{"formula": "reaction in water with HF and P(O)(OH)2(OB(OH)2) as reactants and H3PO4 and BF(OH)2 as products", "case": "solutes in molecular (undissociated) form, 1 M in pure water, implicit solvation only", "xc": "PBE0-D3(BJ)/SMD//B3LYP-D4", "remark": "ωB97M-V favors borates' fluorination far too much, to judge by measurements; the continuum hydrates HF too weakly", "change in Gibbs energy on reaction at 25 °C [kJ mol⁻¹]": -31.7}
{"formula": "F at an interstitial site in a-InGaZnO4", "case": "at a site where it rests at charge -1 as a fluoride ion, with F bonded to Zn at 2.08 Å, In at 2.20 Å, Zn at 2.39 Å, Zn at 2.50 Å, Fermi level at the conduction band minimum, against ½F2", "xc": "r2SCAN", "remark": "a learned potential made the glass; not checked against measurements; one site in one model", "E^f (q = -1) [eV]": -3.17}